Relaxed structures from a DFT study of these cases:
- C on O's site with added H near the interface of amorphous HfO2 on amorphous InGaZnO4
- C on O's site near the interface of amorphous HfO2 on amorphous InGaZnO4

They can include metastable forms and reference structures, such as a clean host or a free molecule. Learned potentials proposed many of the starting structures, and made any amorphous part.

A periodic cell (CGa20HHf40In20O159Zn20, charge +3), relaxed in r2SCAN:
261
Lattice="11 0 0 0 11 0 0 0 26.3517" pbc="T T T"
O 6.068 8.255 0.044
O 7.914 1.101 0.068
In 1.872 9.338 0.131
O 5.207 10.942 0.334
Ga 0.772 4.308 0.629
O 4.297 5.683 0.689
In 9.703 2.026 0.912
O 10.319 5.599 0.891
O 3.421 8.176 0.977
Zn 5.101 1.771 1.052
O 0.147 8.06 1.153
Zn 3.471 4.167 1.474
Zn 6.922 7.248 1.517
O 7.373 9.779 1.614
O 7.137 5.22 1.746
In 5.049 9.418 1.722
In 9.524 9.398 1.843
O 0.591 2.78 1.873
O 1.738 5.271 1.935
Zn 7.579 0.642 1.976
In 1.918 1.109 2.002
O 3.517 2.4 2.145
O 1.497 10.145 2.061
Ga 8.954 5.343 2.246
Ga 0.492 6.638 2.329
O 8.707 7.386 2.312
O 9.508 0.495 2.494
O 9.078 3.442 2.618
In 3.558 6.654 2.591
O 6.168 1.617 2.729
O 5.456 7.663 2.846
O 4.499 10.916 3.055
Zn 6.239 4.455 3.293
O 1.736 7.488 3.369
C 5.52 0.629 3.615
O 4.375 4.709 3.556
O 10.332 5.777 3.576
Ga 1.365 9.238 3.641
In 0.271 3.796 3.73
O 10.442 9.245 3.883
Zn 3.298 2.879 4.001
O 1.245 1.121 4.116
Zn 8.37 2.655 4.292
H 5.075 1.241 4.4
In 9.121 7.566 4.519
In 10.302 0.386 4.565
O 7.578 6.058 4.594
Ga 6.858 10.606 4.726
O 1.963 4.093 4.793
O 3.751 6.983 4.882
In 5.872 7.441 4.896
O 7.41 8.873 4.892
O 6.737 3.439 5.005
O 2.338 9.643 5.142
O 8.3 0.811 5.204
O 10.166 2.832 5.203
O 3.663 2.075 5.695
In 3.576 5.041 5.699
Ga 7.202 4.931 6.024
In 2.092 0.682 6.057
Ga 3.043 8.215 6.069
Zn 5.401 2.242 6.255
O 6.096 0.176 6.371
O 5.593 5.745 6.383
O 0.087 10.703 6.432
O 9.882 7.53 6.472
O 4.839 8.543 6.676
Zn 0.307 8.791 6.93
Ga 10.684 3.165 6.964
Ga 7.806 1.005 7.121
O 1.843 7.538 7.256
O 8.339 4.937 7.443
O 0.077 4.863 7.525
Ga 4.966 10.216 7.472
O 1.009 1.961 7.583
O 3.169 10.639 7.619
O 6.577 2.342 7.708
O 3.255 4.656 7.683
Ga 9.734 6.164 7.666
O 9.257 2.215 7.757
Zn 5.545 7.065 7.835
O 8.561 10.605 8.044
Zn 1.718 5.752 8.204
In 10.481 0.466 8.427
O 7.25 7.32 8.689
O 0.611 9.566 8.85
In 7.868 3.497 8.988
O 5.806 10.479 9.048
Zn 2.054 2.354 9.135
Ga 2.418 10.028 9.237
Ga 4.215 4.595 9.348
In 7.608 9.245 9.282
O 4.555 6.498 9.352
O 10.295 6.782 9.369
Zn 5.541 1.448 9.489
O 3.975 2.719 9.515
O 3.678 8.947 9.998
O 6.133 4.502 10.067
O 2.165 0.522 10.213
O 2.414 5.488 10.163
Ga 10.915 8.447 10.178
O 7.235 1.963 10.288
O 10.156 0.97 10.397
O 9.105 4.022 10.585
In 6.386 6.625 10.597
Ga 3.194 7.208 10.635
O 9.274 9.123 10.659
Ga 9.683 5.753 10.81
O 1.395 2.812 10.926
O 1.429 7.963 11.115
O 6.498 8.8 11.085
Ga 4.946 9.884 11.123
O 5.064 0.714 11.316
In 8.397 0.655 11.371
Zn 0.7 0.63 11.563
In 3.389 1.876 11.557
O 8.227 6.479 11.646
Zn 6.763 3.323 11.735
Ga 1.727 4.454 11.669
O 0.028 5.258 11.944
O 4.59 6.786 11.952
O 3.54 3.954 12.106
In 9.876 3.251 12.457
O 0.287 9.949 12.538
In 8.588 8.468 12.606
O 4.231 9.431 12.775
O 7.955 2.174 12.884
Ga 4.5 5.234 12.908
Ga 1.07 8.333 13.001
O 8.038 10.514 13.019
O 10.784 1.559 13.177
O 6.223 4.533 13.178
O 2.613 1 13.276
O 10.402 7.501 13.407
O 2.028 6.675 13.453
Zn 5.501 8.232 13.466
O 1.193 3.912 13.587
Zn 7.783 5.81 13.765
O 7.21 7.629 13.871
Zn 10.305 10.721 13.944
O 9.389 4.604 14.005
Hf 0.229 5.721 14.147
Zn 3.28 10.329 14.136
Hf 1.439 2.114 14.454
Hf 7.428 0.94 14.603
O 4.265 5.472 14.738
O 1.861 8.836 14.745
O 5.659 2.215 15.037
Hf 3.006 7.092 15.267
O 4.715 8.187 15.311
Hf 5.695 4.193 15.376
O 8.982 10.851 15.364
O 0.681 0.291 15.499
O 8.438 2.332 15.703
O 7.344 5.201 15.74
O 6.11 10.794 15.725
O 2.89 2.587 15.834
O 1.651 5.623 15.832
O 0.096 2.77 15.921
O 10.2 5.98 15.942
O 3.354 10.716 16.036
Hf 9.203 4.225 16.206
Hf 4.541 1.221 16.498
Hf 10.007 1.121 16.551
Hf 5.868 8.992 16.742
Hf 1.304 9.698 16.684
O 7.528 7.957 16.92
O 2.413 7.808 17.136
O 10.822 8.215 17.131
O 5.383 4.218 17.31
Hf 0.611 6.367 17.447
Hf 1.778 3.3 17.47
O 10.894 4.281 17.674
O 10.486 10.55 17.8
O 5.095 7.346 17.885
O 5.891 1.417 18.032
O 8.313 4.548 17.989
Hf 6.767 6.056 18.07
Hf 9.05 8.679 18.122
O 3.491 2.197 18.242
O 9.32 1.926 18.275
O 2.276 10.19 18.32
O 5.106 9.857 18.496
O 7.96 10.319 18.53
O 1.044 1.898 18.628
O 2.121 5.091 18.564
Hf 3.544 8.431 18.949
Hf 5.254 3.153 19.091
O 8.101 7.122 19.195
Hf 9.812 3.717 19.302
O 10.582 6.086 19.328
Hf 9.687 0.364 19.603
Hf 2.554 0.769 19.625
Hf 6.328 0.167 19.695
O 5.848 5.216 19.663
O 1.677 7.705 19.689
O 9.964 8.832 19.995
O 6.844 2.521 20.206
O 4.575 1.179 20.373
Hf 1.352 5.695 20.359
O 0.526 0.076 20.586
O 8.676 4.754 20.587
O 2.986 9.84 20.579
O 9.757 2.111 20.696
O 4.114 3.739 20.682
O 0.437 3.955 20.726
O 4.301 7.535 20.654
O 8.112 0.122 20.885
Hf 9.223 6.694 20.903
Hf 0.815 9.052 21.018
O 2.276 1.881 21.377
Hf 4.629 5.594 21.419
O 5.99 9.857 21.396
Hf 7.462 3.626 21.74
Hf 0.383 2.176 21.849
O 0.137 6.954 21.781
O 7.848 7.779 21.902
O 2.543 5.896 21.968
Hf 4.2 9.136 22.14
Hf 4.129 2.211 22.221
O 6.397 5.284 22.291
Hf 7.917 9.736 22.35
O 2.086 8.62 22.616
O 10.055 9.504 22.589
O 4.021 0.07 22.871
O 6.154 2.444 22.926
O 8.809 5.613 22.936
O 4.109 4.189 23.048
O 8.779 2.814 23.09
O 5.014 7.567 23.338
Hf 1.509 6.895 23.417
O 0.617 0.76 23.483
O 0.446 3.359 23.493
Hf 7.116 6.762 23.647
O 8.537 0.131 24.012
O 7.278 8.82 24.11
O 3.276 2.11 24.246
Hf 9.687 4.346 24.216
Hf 7.425 1.901 24.441
Hf 10.405 10.367 24.374
O 6.113 0.303 24.512
O 0.016 6.002 24.598
O 2.894 6.184 24.744
Hf 4.094 0.213 24.872
O 5.699 5.71 24.942
O 0.56 8.614 24.918
Hf 1.221 2.009 24.998
Hf 3.982 4.262 24.961
O 3.583 9.244 24.965
O 8.107 3.653 25.361
O 8.339 6.531 25.354
Hf 4.411 7.343 25.475
Hf 7.193 10.016 25.758
O 10.673 3.294 25.851
Hf 10.086 7.274 25.853
O 10.876 0.703 25.968
O 5.364 3.067 25.982
O 2.266 3.681 26.029
O 9.226 9.296 25.994
O 2.425 0.545 26.19
Zn 6.698 4.63 26.27

A periodic cell (CGa20HHf40In20O159Zn20, charge +2, net moment 1 μB), relaxed in r2SCAN:
261
Lattice="11 0 0 0 11 0 0 0 26.3517" pbc="T T T"
O 7.851 1.205 0.063
O 5.987 8.463 0.051
In 1.677 9.413 0.087
O 5.079 0.15 0.51
Ga 0.705 4.484 0.558
O 3.363 8.238 0.613
Zn 4.738 2.107 0.839
In 9.544 2.149 0.928
O 10.168 5.806 0.955
O 4.185 5.085 1.232
O 0.064 8.302 1.151
O 7.522 9.94 1.525
Zn 6.806 0.708 1.738
O 1.645 5.615 1.698
O 7.066 5.65 1.677
Zn 6.847 7.846 1.706
In 4.288 9.764 1.844
O 0.505 3.05 1.913
In 9.53 9.627 1.913
O 3.238 2.189 2.04
O 2.027 10.188 2.05
In 1.404 1.168 2.094
O 6.179 2.434 2.325
Zn 5.7 4.444 2.285
In 3.434 6.78 2.315
Ga 0.421 6.851 2.345
O 10.051 0.655 2.439
Ga 8.77 5.616 2.432
Zn 2.888 4.071 2.537
O 8.655 7.631 2.468
O 8.993 3.665 2.633
O 5.204 7.893 2.827
O 1.765 7.736 3.257
Zn 7.56 2.897 3.64
O 10.339 5.97 3.624
O 6.148 10.984 3.638
Zn 4.31 1.992 3.703
Ga 1.404 9.502 3.748
C 4.786 10.888 3.67
In 10.985 3.924 3.802
O 4.644 3.989 3.837
O 10.459 9.335 3.927
O 1.322 0.566 4.155
O 1.946 4.201 4.267
O 7.729 5.852 4.471
In 9.177 7.6 4.621
H 4.423 10.454 4.607
In 10.272 0.486 4.689
O 3.717 6.581 4.743
In 5.819 7.079 4.723
O 7.322 8.527 5.052
Ga 7.021 10.274 5.112
O 10.38 2.611 5.249
O 2.379 9.444 5.321
O 8.338 0.503 5.39
O 6.996 3.007 5.402
O 3.679 2.023 5.611
In 3.581 4.51 5.556
Ga 7.295 4.735 5.924
Ga 3.06 7.847 5.936
In 2.145 0.584 6.152
Zn 5.433 2.058 6.281
O 5.693 5.568 6.29
O 5.971 0.018 6.412
O 9.936 7.512 6.546
O 0.129 10.652 6.52
O 4.788 8.326 6.627
Zn 0.452 8.73 6.917
Ga 10.707 3.054 7.008
Ga 7.851 1.013 7.164
O 1.867 7.367 7.228
O 0.109 4.781 7.439
O 8.357 4.872 7.44
Ga 4.902 9.964 7.509
O 1.051 1.885 7.642
O 3.29 4.486 7.596
Ga 9.761 6.076 7.655
Zn 5.606 6.865 7.735
O 3.201 10.637 7.737
O 9.27 2.163 7.819
O 6.51 2.14 7.86
Zn 1.778 5.616 8.111
O 8.526 10.574 8.124
In 10.485 0.35 8.467
O 7.237 7.233 8.703
O 0.645 9.461 8.878
In 7.83 3.445 8.995
O 5.772 10.291 9.075
Zn 2.067 2.25 9.197
Ga 4.225 4.487 9.289
O 4.548 6.385 9.274
In 7.612 9.149 9.297
Ga 2.42 9.953 9.3
O 10.296 6.669 9.369
Zn 5.561 1.302 9.49
O 3.976 2.634 9.562
O 3.679 8.834 9.998
O 6.131 4.431 10.052
O 2.409 5.374 10.115
Ga 10.924 8.316 10.161
O 2.185 0.432 10.299
O 10.16 0.886 10.424
O 7.226 1.919 10.354
O 9.106 3.939 10.59
In 6.358 6.549 10.571
Ga 3.181 7.093 10.577
O 9.299 9.017 10.656
Ga 9.666 5.673 10.812
O 1.374 2.717 10.969
O 1.435 7.877 11.122
O 6.528 8.714 11.135
Ga 4.955 9.777 11.11
O 5.08 0.609 11.316
In 8.392 0.606 11.394
Zn 0.699 0.581 11.598
In 3.427 1.802 11.588
O 8.203 6.388 11.646
Ga 1.721 4.376 11.65
Zn 6.746 3.264 11.756
O 0.035 5.205 11.934
O 4.566 6.707 11.899
O 3.518 3.887 12.135
In 9.879 3.204 12.465
In 8.572 8.402 12.588
O 0.308 9.925 12.592
O 4.222 9.36 12.775
O 7.955 2.13 12.926
Ga 4.473 5.189 12.903
Ga 1.071 8.299 13
O 8.126 10.468 13.063
O 10.778 1.522 13.208
O 6.195 4.486 13.169
O 2.658 0.973 13.327
O 10.402 7.452 13.372
O 2.027 6.657 13.486
Zn 5.507 8.19 13.48
O 1.193 3.882 13.592
Zn 7.771 5.753 13.707
O 7.206 7.576 13.871
O 9.397 4.576 13.997
Zn 10.245 10.684 13.954
Hf 0.236 5.689 14.137
Zn 3.291 10.274 14.148
Hf 1.437 2.084 14.454
Hf 7.438 0.958 14.644
O 4.262 5.485 14.729
O 1.846 8.819 14.766
O 5.661 2.242 15.066
Hf 2.989 7.087 15.293
O 4.695 8.188 15.321
Hf 5.684 4.217 15.396
O 8.977 10.879 15.428
O 0.67 0.304 15.531
O 8.44 2.357 15.731
O 7.346 5.196 15.684
O 6.081 10.817 15.719
O 2.886 2.605 15.823
O 0.111 2.805 15.921
O 1.652 5.596 15.872
O 10.2 6.013 15.911
O 3.349 10.697 16.051
Hf 9.178 4.27 16.198
Hf 4.499 1.248 16.488
Hf 10.019 1.171 16.582
Hf 1.282 9.712 16.692
Hf 5.809 9.041 16.756
O 7.485 8.044 16.934
O 10.777 8.258 17.141
O 2.374 7.828 17.154
O 5.373 4.316 17.338
Hf 1.741 3.372 17.431
Hf 0.574 6.405 17.451
O 10.854 4.34 17.66
O 10.431 10.6 17.849
O 5.049 7.407 17.913
O 5.815 1.485 18.011
O 8.285 4.642 17.977
Hf 6.717 6.118 18.133
Hf 9.009 8.763 18.13
O 3.432 2.297 18.235
O 9.302 2.014 18.287
O 2.222 10.246 18.334
O 5.056 9.929 18.509
O 0.996 1.954 18.583
O 2.081 5.143 18.573
O 7.916 10.405 18.57
Hf 3.502 8.496 18.968
Hf 5.163 3.233 19.107
O 8.079 7.195 19.199
Hf 9.776 3.829 19.305
O 10.562 6.119 19.338
Hf 9.604 0.463 19.614
Hf 2.496 0.859 19.615
Hf 6.257 0.267 19.701
O 5.827 5.301 19.72
O 1.63 7.768 19.702
O 9.934 8.85 20.006
O 6.786 2.523 20.126
O 4.502 1.307 20.331
Hf 1.357 5.756 20.382
O 0.43 0.169 20.602
O 8.608 4.827 20.591
O 4.225 7.62 20.647
O 2.914 9.935 20.607
O 9.627 2.237 20.735
O 4.072 3.88 20.733
O 0.392 4.032 20.723
O 8.047 0.21 20.913
Hf 9.233 6.764 20.895
Hf 0.765 9.118 21.025
O 2.198 1.992 21.328
O 5.924 9.947 21.408
Hf 4.632 5.742 21.534
Hf 7.455 3.557 21.682
Hf 0.314 2.235 21.832
O 0.132 7.022 21.792
O 7.823 7.861 21.863
O 2.515 5.955 22.019
Hf 4.04 2.378 22.223
Hf 4.124 9.269 22.171
O 6.439 5.226 22.334
Hf 7.836 9.837 22.368
O 2.028 8.679 22.621
O 9.98 9.557 22.592
O 3.984 0.288 22.752
O 6.07 2.456 22.837
O 8.899 5.75 22.905
O 5.028 7.403 23.079
O 8.648 2.883 23.178
O 4.089 4.324 23.178
O 0.473 0.86 23.454
O 0.355 3.422 23.474
Hf 7.16 6.796 23.494
Hf 1.48 6.957 23.466
O 8.435 0.152 24.014
O 7.076 8.838 24.06
O 3.136 2.184 24.185
Hf 9.659 4.399 24.207
O 3.906 9.376 24.411
Hf 10.303 10.453 24.352
O 6.071 0.367 24.596
Hf 7.187 2.106 24.554
Hf 4.067 0.371 24.742
O 0.017 6.032 24.674
O 2.931 6.401 24.843
O 0.513 8.632 24.86
Hf 1.162 2.076 24.987
Hf 3.943 4.393 25.103
O 5.606 5.859 25.095
Hf 4.538 7.634 25.184
O 8.295 6.618 25.27
O 8.06 3.81 25.404
O 5.379 2.969 25.612
Hf 7.196 10.049 25.728
O 2.328 0.364 25.874
O 10.578 3.38 25.872
O 2.127 3.767 25.904
Hf 10.036 7.355 25.864
O 9.187 9.319 25.876
O 10.845 0.772 26.032
Zn 7.072 5.228 26.172

A periodic cell (CGa20HHf40In20O159Zn20, charge +1), relaxed in r2SCAN:
261
Lattice="11 0 0 0 11 0 0 0 26.3517" pbc="T T T"
O 7.848 1.137 0.026
O 6.021 8.367 0.013
In 1.75 9.392 0.102
O 5.122 0.015 0.329
Ga 0.75 4.454 0.583
O 3.423 8.225 0.642
Zn 5.13 1.928 0.87
In 9.56 2.143 0.906
O 10.232 5.806 0.95
O 4.272 5.12 1.235
O 0.095 8.298 1.155
O 7.46 9.83 1.49
O 1.685 5.573 1.731
O 7.154 5.62 1.655
Zn 6.891 7.737 1.658
O 3.491 2.28 1.902
O 0.56 2.897 1.876
In 9.495 9.575 1.896
In 4.514 9.733 1.878
Zn 7.318 0.688 2.043
In 1.773 1.2 1.975
O 2.057 10.18 2.034
O 6.509 2.497 2.182
Zn 5.785 4.401 2.269
Ga 0.47 6.845 2.349
In 3.479 6.79 2.334
Ga 8.845 5.599 2.439
O 9.409 0.678 2.541
Zn 3.041 4.076 2.509
O 8.7 7.599 2.488
O 9.13 3.694 2.641
O 5.304 7.777 2.833
O 1.802 7.741 3.262
C 4.902 0.017 3.602
O 10.411 5.966 3.641
O 6.357 0.051 3.662
Zn 4.402 1.937 3.716
Zn 7.7 2.898 3.666
Ga 1.427 9.531 3.703
In 0.08 3.886 3.757
O 4.77 3.907 3.85
O 10.485 9.369 3.876
O 1.291 0.619 4.051
O 2.04 4.142 4.202
O 7.785 5.813 4.479
H 4.527 10.449 4.461
In 10.258 0.513 4.637
In 9.212 7.587 4.622
O 3.747 6.544 4.744
In 5.87 7.034 4.728
O 7.357 8.483 5.117
Ga 7.055 10.242 5.122
O 10.399 2.633 5.237
O 2.416 9.482 5.27
O 7.094 2.959 5.419
O 8.415 0.4 5.519
In 3.635 4.443 5.551
O 3.656 2.108 5.707
Ga 7.337 4.701 5.927
Ga 3.076 7.859 5.879
In 2.159 0.617 6.096
Zn 5.471 2.005 6.221
O 5.733 5.531 6.297
O 5.992 10.998 6.424
O 0.17 10.678 6.49
O 9.962 7.532 6.552
O 4.79 8.313 6.623
Zn 0.476 8.765 6.894
Ga 10.709 3.071 6.998
Ga 7.862 1.006 7.2
O 1.883 7.401 7.186
O 0.132 4.799 7.425
O 8.383 4.88 7.454
Ga 4.897 9.957 7.493
O 1.051 1.904 7.641
O 3.313 4.531 7.596
Ga 9.784 6.089 7.65
Zn 5.609 6.854 7.722
O 3.196 10.636 7.709
O 9.284 2.183 7.828
O 6.509 2.141 7.857
Zn 1.803 5.652 8.069
O 8.538 10.621 8.241
In 10.517 0.377 8.454
O 7.239 7.231 8.703
O 0.647 9.471 8.874
In 7.835 3.447 8.992
O 5.756 10.277 9.077
Zn 2.082 2.264 9.181
Ga 4.231 4.499 9.281
O 4.563 6.397 9.283
In 7.609 9.141 9.304
Ga 2.428 9.966 9.273
O 10.302 6.678 9.372
Zn 5.568 1.304 9.474
O 3.984 2.647 9.562
O 3.667 8.839 10.001
O 6.139 4.433 10.054
O 2.418 5.385 10.113
Ga 10.93 8.328 10.158
O 2.2 0.44 10.284
O 10.191 0.902 10.427
O 7.234 1.918 10.352
O 9.11 3.944 10.594
In 6.366 6.548 10.57
Ga 3.186 7.099 10.578
O 9.305 9.016 10.671
Ga 9.676 5.676 10.81
O 1.389 2.725 10.964
O 1.431 7.871 11.126
O 6.527 8.712 11.14
Ga 4.957 9.785 11.092
O 5.088 0.616 11.306
In 8.415 0.597 11.368
Zn 0.722 0.582 11.595
In 3.436 1.81 11.577
Ga 1.732 4.385 11.642
O 8.212 6.389 11.649
Zn 6.758 3.257 11.752
O 0.044 5.207 11.935
O 4.574 6.712 11.908
O 3.525 3.892 12.139
In 9.891 3.199 12.457
In 8.579 8.4 12.594
O 0.332 9.929 12.594
O 4.232 9.37 12.767
O 7.971 2.123 12.919
Ga 4.485 5.19 12.904
Ga 1.08 8.297 12.999
O 8.143 10.471 13.052
O 10.796 1.525 13.211
O 6.204 4.48 13.168
O 2.671 0.979 13.321
O 10.411 7.454 13.383
O 2.037 6.656 13.488
Zn 5.51 8.187 13.464
O 1.205 3.884 13.593
Zn 7.781 5.748 13.704
O 7.208 7.572 13.872
Zn 10.26 10.687 13.946
O 9.41 4.571 13.995
Hf 0.246 5.686 14.138
Zn 3.3 10.276 14.143
Hf 1.452 2.087 14.453
Hf 7.454 0.953 14.634
O 4.273 5.481 14.731
O 1.858 8.817 14.768
O 5.676 2.237 15.062
Hf 3.001 7.085 15.295
O 4.707 8.184 15.315
Hf 5.695 4.212 15.396
O 8.994 10.874 15.42
O 0.689 0.303 15.532
O 8.455 2.35 15.726
O 7.36 5.186 15.677
O 6.098 10.81 15.714
O 2.901 2.604 15.824
O 0.124 2.802 15.921
O 1.664 5.594 15.873
O 10.212 6.005 15.914
O 3.366 10.695 16.047
Hf 9.192 4.261 16.198
Hf 4.515 1.244 16.487
Hf 10.034 1.164 16.58
Hf 1.295 9.708 16.694
Hf 5.822 9.033 16.753
O 7.499 8.038 16.931
O 10.79 8.251 17.141
O 2.388 7.824 17.155
O 5.387 4.304 17.338
Hf 1.755 3.364 17.436
Hf 0.588 6.399 17.456
O 10.869 4.332 17.662
O 10.45 10.592 17.843
O 5.064 7.396 17.91
O 5.825 1.474 18.009
O 8.298 4.634 17.973
Hf 6.73 6.109 18.141
Hf 9.022 8.754 18.132
O 3.444 2.29 18.236
O 9.316 2.004 18.283
O 2.241 10.242 18.331
O 5.074 9.917 18.507
O 1.009 1.943 18.579
O 2.093 5.138 18.575
O 7.932 10.398 18.563
Hf 3.517 8.489 18.977
Hf 5.176 3.222 19.112
O 8.089 7.19 19.201
Hf 9.791 3.818 19.308
O 10.574 6.116 19.336
Hf 9.624 0.452 19.614
Hf 2.511 0.85 19.621
Hf 6.273 0.257 19.706
O 5.845 5.288 19.724
O 1.642 7.764 19.702
O 9.946 8.852 20.005
O 6.809 2.523 20.112
O 4.518 1.3 20.33
Hf 1.365 5.754 20.387
O 0.451 0.157 20.603
O 8.625 4.824 20.583
O 4.237 7.605 20.649
O 2.934 9.927 20.605
O 9.66 2.22 20.726
O 4.092 3.87 20.741
O 0.405 4.026 20.724
O 8.062 0.205 20.904
Hf 9.243 6.761 20.906
Hf 0.772 9.11 21.037
O 2.21 1.989 21.327
O 5.934 9.945 21.403
Hf 4.638 5.734 21.548
Hf 7.449 3.576 21.678
Hf 0.329 2.226 21.845
O 0.147 7.015 21.786
O 7.836 7.865 21.862
O 2.526 5.941 22.022
Hf 4.057 2.365 22.235
Hf 4.132 9.274 22.189
O 6.449 5.243 22.336
Hf 7.848 9.842 22.38
O 2.045 8.668 22.616
O 10.005 9.546 22.601
O 3.981 0.275 22.759
O 6.086 2.457 22.805
O 8.906 5.755 22.893
O 5.037 7.411 23.091
O 8.661 2.906 23.152
O 4.104 4.31 23.188
O 0.498 0.852 23.471
O 0.362 3.42 23.478
Hf 7.174 6.811 23.509
Hf 1.504 6.946 23.479
O 8.473 0.173 23.984
O 7.112 8.845 24.059
O 3.148 2.177 24.192
Hf 9.667 4.409 24.21
O 3.881 9.364 24.441
Hf 10.308 10.447 24.375
O 6.087 0.349 24.471
Hf 7.22 2.067 24.527
O 0.024 6.044 24.648
Hf 4.084 0.364 24.772
O 2.933 6.373 24.848
O 0.552 8.637 24.88
Hf 1.168 2.082 24.999
Hf 3.991 4.331 25.122
O 5.625 5.823 25.08
Hf 4.536 7.603 25.199
O 8.334 6.578 25.264
O 8.105 3.764 25.417
O 5.436 2.911 25.569
Hf 7.136 10.071 25.751
O 10.607 3.396 25.875
O 2.153 3.762 25.904
Hf 10.066 7.356 25.865
O 9.188 9.309 25.884
O 2.333 0.421 25.951
O 10.826 0.773 26.041
Zn 7.092 5.185 26.156
